At the DFT-PBE level, antifluorite sodium selenide (ε = +2% along [001], all other strain components zero) shows a static k value of 7.6.
According to DFT (LDA), Mn4HgPb (P-6m2) (-2.4% biaxial strain in the (10-10) plane) has a mean density of states in a window of roughly ±0.2 eV centred on EF of 1.018 states/eV per atom, a spin polarization around the Fermi energy of 23.66 % and a highest spin moment of any atom of 3.062 Bohr magnetons.
At the r2SCAN+rVV10 level, Cs2PbSnI6 (No. 123) shows a hole conductivity effective mass (directional harmonic mean) of 0.074 m_e.
According to rev-vdW-DF2, SnGeTe2 (Pmn21) (at 4 GPa) has a unit cell dimension a of 4.194 Å, a unit-cell parameter b of 11.55 Å, a unit cell dimension c of 4.438 Å, a ρ of 6.895 g/cm³, a mean nearest-neighbour (NN) spacing of 2.865 Å and a min. Ge–1NN distance of 2.757 Å.